| compound | space group | measured | functional | remark | result |
|---|---|---|---|---|---|
| EuAlO2F | P4/mmm | - | DFT (r2SCAN) | - | ρ 6.98 g/cm3; signed distance to the hull of all other phases (positive above) 144 meV/atom; cohesive energy (E_coh) 5.85 eV per atom |
| As₂K₂Ni | Cmcm, orthorhombic | - | DFT (r2SCAN) | - | E_form -0.52 eV per atom |
| Ca₄Ge₆Ir₇ | Im3̄m, cubic | - | DFT (r2SCAN) | - | E_form -0.66 eV per atom |
| HfO₆Ta₃ | R3̄, rhombohedral | - | DFT-PBE | - | ρ 9.56 g/cm3; signed distance to the hull of all other phases (positive above) -6 meV/atom; cohesive energy (E_coh) 7.59 eV per atom |
| Ba₂CeMoO₆ | Fm3̄m, cubic | - | DFT (r2SCAN) | - | net spin moment 0.20 Bohr magnetons per atom |
| Cr2F5 | P-1 | - | DFT-PBE | - | E_form -2.48 eV per atom |
| CsFHgO | C2/m, monoclinic | - | hybrid DFT (HSE06) | - | calculated minimum direct band gap 3.90 eV; ρ 5.27 g/cm3; signed distance to the hull of all other phases (positive above) 48 meV/atom |
| MgWMoO7 | R3m | - | DFT (r2SCAN) | - | E_form -2.37 eV per atom |
| Li3YO3 | Pm-3m | - | hybrid DFT (HSE06) | - | calculated minimum direct band gap 3.41 eV |
| LiZrIrSn | P63mc | - | DFT (r2SCAN) | - | E_form -0.61 eV per atom |
| Li2(IO3)2(O2) | P1 | - | DFT (r2SCAN) | - | maximum on-site magnetic moment 0.57 μB; magnetization 0.00 T; E(lowest non-FM order) − E(FM) -1 meV per magnetic atom |
| Cs₄I₂Pt | Fd3̄m, cubic | - | DFT-PBE | - | net spin moment 0.00 Bohr magnetons per atom |
| AlPt₂Y | P6₃/mmc, hexagonal | - | DFT (r2SCAN) | - | mean atomic volume 18.6 A^3/atom |
| InLuMgSe₅Sr | Cmc2₁, orthorhombic | - | hybrid DFT (HSE06) | - | calculated minimum direct band gap 1.99 eV |
| Ba2YInS5 | Cmc21 | - | DFT-PBE | - | E_form -1.75 eV per atom |
| Au₂Pb₅Tb | P4/mmm, tetragonal | - | DFT (r2SCAN) | 4f moments left out | net spin moment 0.00 Bohr magnetons per atom |
| Fe₂SbSn₃ | Fmm2, orthorhombic | - | DFT-PBE | - | ρ 8.40 g/cm3; signed distance to the hull of all other phases (positive above) 58 meV/atom; cohesive energy (E_coh) 3.62 eV per atom; Fermi-level density of states 0.55 per eV per atom |
| Mn₆NZn₂ | I4/mmm, tetragonal | - | DFT (r2SCAN) | - | modulus of rigidity (G) 29 GPa; E-modulus 77 GPa |
| Al₂N₂O₂Si | R3m, rhombohedral | - | DFT (r2SCAN) | - | net spin moment 0.00 Bohr magnetons per atom |
| Hf₂N₃Na | Cmc2₁, orthorhombic | - | DFT-PBE | - | ρ 7.23 g/cm3; signed distance to the hull of all other phases (positive above) 42 meV/atom; cohesive energy (E_coh) 6.23 eV per atom |
| Cl₄CrLi₂ | C2/c, monoclinic | - | r2SCAN+U fit to orders, Monte Carlo | - | Néel point from a spin-model fit to magnetic orders 6 K |
| AsGe₂Ni₆ | P6̄2m, hexagonal | - | DFT (r2SCAN) | - | modulus of rigidity (G) 40 GPa; E-modulus 111 GPa |
| NaYBe2F8 | I-4 | - | hybrid DFT (HSE06) | - | calculated minimum direct band gap 10.25 eV; ρ 3.65 g/cm3; signed distance to the hull of all other phases (positive above) 30 meV/atom |
| Ag₃AsS₄ | Pmn2₁, orthorhombic | - | DFT (r2SCAN) | - | calculated VBM–CBM gap 0.85 eV |
| CuMn4S8 | R-3 | - | DFT (r2SCAN) | - | mean atomic volume 18.5 A^3/atom |
| Br₂F₂Hf | P4/mmm, tetragonal | - | hybrid DFT (HSE06) | - | calculated minimum direct band gap 3.92 eV |
| Cs3NiO2(O2)2 | P-1 | - | r2SCAN+U | - | mean atomic volume 22.9 A^3/atom |
| MgReH8 | C2/m | - | DFT-PBEsol | - | E_form -0.15 eV per atom |
| CrO₆ScTi₂ | P1, triclinic | - | r2SCAN+U | - | E_form -3.13 eV per atom |
| O₂RbV | I4̄2d, tetragonal | - | r2SCAN+rVV10 | - | net spin moment 0.50 Bohr magnetons per atom |
| FeTe | Cmme | - | r2SCAN linear response, mean field | - | mean-field Néel temperature T_N from linear-response theory 1309 K |
| GeSe₂ | Fdd2, orthorhombic | GeSe2 (amorphous): shear modulus 11 GPa, Young's modulus 27.5 GPa | r2SCAN+rVV10 | - | modulus of rigidity (G) 13 GPa; E-modulus 32 GPa |